Calculated properties

HSE06 predicts that a (001) slab of platinum silicide (Pt₃Si) (space group Pnma) (film thickness 8.3 Å) has a near-Fermi-level density of states (DOS, window half-width ≈ 0.2 eV) of 0.403 states/eV per atom. r2SCAN gives a (100) slab of nickel(II) selenite (NiSeO₃) (space group Pnma) (film thickness 8.8 Å) (remark: not the ground state) an electron affinity χ of 5.36 eV. LDA predicts that a (0001)-cut slab of scandium iridium silicide (Sc₄Ir₂Si) (~15 Å thick, indexed on the ordered crystal's axes, outermost Sc replaced by Y) has a near-Fermi-level density of states (DOS, window half-width ≈ 0.2 eV) of 0.504 states/eV per atom. PBEsol predicts that nickel platinum fluoride (Ni₂PtF₈) (space group C2/m) (remark: not the ground state) has a B_0 of 81 GPa. r2SCAN predicts that gallium aluminum arsenide (Ga₄Al₃As₇) (space group R3) has a lattice parameter along the a axis of 10.61 angstrom and a unit cell dimension c of 9.824 angstrom. r2SCAN+D3(BJ)-ATM gives a neutral Ba-on-Tl antisite (Ba_Tl) (site 2 of 2) in barium strontium thallium iodide (BaSrTl₂I₆) (space group R3) (30 atoms per supercell, pure elements as reference) (remark: doubtful: it includes the strain energy of another functional's geometry) a defect formation energy of -1.41 eV. PBEsol gives a (100) slab of potassium cadmium tin sulfide (K₂CdSnS₄) (space group C2) (film thickness 7.1 Å) a surface energy σ of 0.24 J m⁻². r2SCAN gives a (001) slab of barium tellurate (BaTeO₄) (space group P2₁/c) (film thickness 20.3 Å) an ionisation energy of 5.56 eV. DD-r2SCANH gives a Te atom occupying a P lattice site (Te_P) (6-fold site) in potassium monophosphide (KP) (space group P2₁2₁2₁) (on 1 of 16 sublattice sites) a calculated largest spacing between adjacent energy levels near the Fermi level of 1.606 eV, a calculated energy gap between occupied and unoccupied states of 1.606 eV, a total magnetic moment per cell of 1 Bohr magnetons and a maximum spin magnetic moment on a single atom of 0.263 Bohr magnetons. PBEsol gives Rh substituting for Si in Y5Si3 (space group P63/mcm) (1 in 12) a near-Fermi-level density of states (DOS, window half-width ≈ 0.4 eV) of 0.722 states/eV per atom. rVV10 predicts that a neutral missing W atom (v_W) (next to 2 S and 4 Se) in Nb₂W₂S₃Se₅ (space group Pm) (24 atoms per supercell, pure elements as reference) has a defect formation energy of 3.46 eV. r2SCAN predicts that the (11-20) surface of CdHg2Zn2S5 (space group R3m) (8.0 Å film) has an electron affinity χ of 4.40 eV. PBEsol gives magnesium calcium zinc oxide (Mg₂CaZnO₄) (space group Pmm2) a cell volume per atom of 10.5 Å^3/atom. HSE06 predicts that a Ge atom occupying a Te lattice site (Ge_Te) (6-fold site) in Te₄O₉ (space group R3̄) (on 1 of 8 sublattice sites) (remark: doubtful: the moment doesn't fit the electron count, so bands are partly filled on this k-mesh) has a calculated largest spacing between adjacent energy levels near the Fermi level of 3.060 eV, a calculated energy gap between occupied and unoccupied states of 0.000 eV, a total magnetic moment per cell of 1 Bohr magnetons and a maximum spin magnetic moment on a single atom of 0.114 Bohr magnetons. BEEF-vdW gives a (010) slab of lanthanum cobalt germanide (La₃Co₂Ge₄) (space group C2/m) (film thickness 4.2 Å) a calculated VBM–CBM gap of 0.00 eV. r2SCAN predicts that a Li atom occupying a Fe lattice site (Li_Fe) in iron trigallide (FeGa₃) (space group P4₂/mnm) (on 1 of 8 sublattice sites) (remark: doubtful) has a substitution energy of 1.25 eV. r2SCAN predicts that an Au atom occupying a Hg lattice site (Au_Hg) in lithium mercury thallium sulfide (LiHg₂TlS₄) (space group I4̄2m) (on 1 of 8 sublattice sites) (remark: doubtful) has a calculated largest spacing between adjacent energy levels near the Fermi level of 0.397 eV. Stillinger-Weber (force field) predicts that CdHg₃S₂SeTe (space group Amm2) has a G_VRH of 21.53 GPa, an isotropic Young's modulus in the Voigt–Reuss–Hill (VRH) scheme of 57.14 GPa, a max. Γ phonon freq. (computed cell) of 342.9 cm⁻¹, an energy relative to the composition-weighted average of Cd₄S₂SeTe and Hg₄S₂SeTe in their Amm2 forms of 10.73 meV/atom, a Poisson's ratio (Voigt–Reuss–Hill average) of 0.327 and a speed of sound (longitudinal, polycrystalline) of 3.374 km/s. HSE06 gives a (112̄0)-oriented Hf₄C₂AsSe surface (space group P6̄m2) (film thickness 8.5 Å) a WF of 3.70 eV. PBEsol gives ScRhCoIn intermetallic (space group F4̄3m) a B_0 of 159 GPa. HSE06 predicts that Li₆AsPS₂Se₆ (space group Cm) has a cell volume per atom of 22.5 Å^3/atom. r2SCAN predicts that a (001) film of Ca4Sn2N (about 7 Å thick (on the ordered crystal's own axes), with Sr for the outermost Ca) has a near-Fermi-level density of states (DOS, window half-width ≈ 0.2 eV) of 0.866 states/eV per atom. vdW-DF-C09 predicts that a neutral Al vacancy (site 1 of 4) in BaAl4Se7 (space group Pc) (24-atom cell, from the pure elements) (remark: doubtful: it includes the strain energy of another functional's geometry) has a defect formation energy of 3.90 eV. PBEsol gives a neutral Ga vacancy (4-fold site) in La2Rh4ZnGa3 (space group P-4m2) (30-atom cell) a near-Fermi-level density of states (DOS, window half-width ≈ 0.4 eV) of 0.505 states/eV per atom.